Q: What does LDA give for Fe5Ga (space group No. 123)?
A: The net spin moment is 1.93 μB per atom.

Task: estimate the PBEsol+SOC result for Fe10SnPb (space group C2/m).
Answer: net spin moment 1.96 μB per atom

Q: What does r2SCAN+SOC give for BaFeSeO6 (space group No. 149)?
A: The net spin moment is 0.22 μB per atom.

Q: What does LAK give for ReWS3Se (space group No. 156)?
A: The net spin moment is 0.17 μB per atom.

Q: What does HSE06 give for Mg2Y2MnS6 (space group No. 12) (lattice fixed to that of Mg2Sc2MnS6)?
A: The net spin moment is 0.45 μB per atom.

Q: What does vdW-DF-C09 give for InMgTiCl6 (space group No. 149)?
A: The net spin moment is 0.11 μB per atom.

Q: What does LDA give for Mn2GeCl6 (space group No. 12) (ferromagnetic alignment)?
A: The net spin moment is 1.11 μB per atom.

Q: What does r2SCAN give for L12 FePd3?
A: The net spin moment is 1.10 μB per atom.
In experiments on it, the saturation moment per atom is 1 μB (Cu3Au type, approximate value).